Task: estimate the rev-vdW-DF2 result for Sn3Mg [I4/mmm].
Answer: volume 25.9 Å^3/atom

Task: estimate the PBEsol result for B2NP [P3m1] (at 8 GPa) (remark: without LO-TO splitting).
Answer: highest optical phonon frequency at Γ 990 cm⁻¹

Task: estimate the HSE06 result for SnMnF6 [P-1] (remark: not the ground state).
Answer: calculated band gap E_g 3.95 eV

Q: What does r2SCAN give for Ni2YMgP2 [P-3m1]?
A: The volume is 15.6 Å^3/atom.

Q: What does PBEsol give for Mg5TeSe4 [Immm] (remark: doubtful)?
A: The static dielectric constant is 20.8.

Task: estimate the HSE06 result for Hf2Ge [I4/mcm] (uniaxial strain ε = +0.5% along [110]).
Answer: minimum optical phonon frequency ω_min at the Γ point (imaginary modes negative) 78.28 cm⁻¹

Q: What does PBEsol give for Ba2BeN2 [I4/mmm] (remark: without LO-TO splitting)?
A: The highest optical phonon frequency at Γ is 1179 cm⁻¹.

Task: estimate the SG4 result for TlKI2 [R3m].
Answer: volume 43.1 Å^3/atom

Task: estimate the N12 result for ordered Sn0.125Ge0.75Si0.125 [P3m1] (under 1.5 GPa).
Answer: minimum optical phonon frequency ω_min at the Γ point (imaginary modes negative) 41.92 cm⁻¹

Q: What does MACE-MPA-0+D3(BJ) (machine-learned potential) give for Al2BaTe2Se2 [Pnc2]?
A: The volume is 31.7 Å^3/atom.

Task: estimate the PBEsol result for ZnRhHf4 [P4/mmm] ((001)-plane biaxial strain: +1%).
Answer: volume 18.7 Å^3/atom

Q: What does r²SCAN+D3(BJ) give for Hg2Zn3S3Se2 [R3m] (remark: doubtful: it includes the strain energy of another functional's geometry)?
A: The E_form is -0.63 eV atom⁻¹.

Task: estimate the AM05 result for BaCu2P4 [Fddd] (remark: doubtful: it includes the strain energy of another functional's geometry).
Answer: E_form -0.28 eV atom⁻¹

Task: estimate the HSE06 result for Ti6P [P-31m].
Answer: bulk modulus 119 GPa

Task: estimate the PBEsol result for WSnBaO6 [P312].
Answer: volume 15.6 Å^3/atom

Q: What does PET-MAD-S 1.6 (machine-learned potential) give for AlIrMo3Ti3 [R3] (remark: without LO-TO splitting)?
A: The highest optical phonon frequency at Γ is 333 cm⁻¹.

Task: estimate the HSE06 result for MoTa2 [C2/m].
Answer: calculated band gap E_g 0.00 eV

Task: estimate the rev-vdW-DF2 result for Hg3S2Se [C2/c].
Answer: E_form -0.17 eV atom⁻¹

Task: estimate the PBEsol result for Ga2NP [P3m1] ((10-10)-plane biaxial strain: -1.2%) (remark: doubtful: the average over energy may be far from the value at the Fermi level itself, and can even change the other way).
Answer: density of electronic states g(E) within roughly 0.2 eV on either side of the Fermi level 0.075 states/eV per atom

Q: What does vdW-DF2 give for Cu3Au-type Ir3Ti (under 10 GPa)?
A: The minimum optical phonon frequency ω_min at the Γ point (imaginary modes negative) is 118.7 cm⁻¹.

Task: estimate the r2SCAN result for YPd2Ge2 [I4/mmm] (+0.5% uniaxial strain along [100]).
Answer: volume 18.2 Å^3/atom

Q: What does MS-PBEl give for Zn2NiRu [P4/mmm]?
A: The volume is 12.5 Å^3/atom.

Task: estimate the PBEsol result for cassiterite (SnO2) ((100)-plane biaxial strain: +1%) (remark: without LO-TO splitting).
Answer: highest optical phonon frequency at Γ 725 cm⁻¹
When unstrained SnO2 (rutile, P42/mnm) is measured, the highest zone-centre phonon is 782 cm⁻¹ (single crystal, B2g).

Q: What does HSE06 give for Cu3Ba2 [R-3m]?
A: The calculated band gap E_g is 0.00 eV.

Q: What does r2SCAN give for Sc2ZrAg3 [P4/mmm]?
A: The c-axis resistivity scaling figure of merit (ρ_0λ) is 12.20 10⁻¹⁶ Ω m².

Task: estimate the HSE06 result for Mg2CaEuBa2 [I4/mmm] (remark: not the ground state).
Answer: magnetic moment per atom 1.25 μB/atom

Q: What does PET-MAD-S 1.6 (machine-learned potential) give for WSnCu6Se4S4 [Imm2]?
A: The bulk modulus is 56 GPa.

Q: What does PBEsol give for Ag3SiF7 [Cm] ((100)-plane biaxial strain: +1.5%)?
A: The longest F–X distance (X = first-shell neighbor) is 2.218 Å and the lattice strain perpendicular to the (100) planes is -1.645 %.

Task: estimate the PBEsol result for NbFr2SeCl5 [I4mm].
Answer: Debye temperature (elastic) 113.0 K

Q: What does PET-OMat-S (machine-learned potential) give for ZnHg2MgSe4 [P-42m]?
A: The minimum optical phonon frequency ω_min at the Γ point (imaginary modes negative) is 19.79 cm⁻¹.

Q: What does r2SCAN give for PtLi2O3 [C2/m]?
A: The static dielectric constant is 17.8.

Q: What does LDA give for ZnCs2F5 [P4/mmm] ((001)-plane biaxial strain: -1%) (remark: without LO-TO splitting)?
A: The highest optical phonon frequency at Γ is 467 cm⁻¹.